Cl interstitial in amorphous InGaZnO4 (cooling rate 3 K/ps); HSE06 (relaxed in HSE06) (remark: a learned potential made the glass; not checked against measurements; a lower hop is often missed; one hop doesn't show how mobile it is); spread (standard deviation) across sites of the lowest one-hop diffusion barrier of Cl, charge -1: 0.50 eV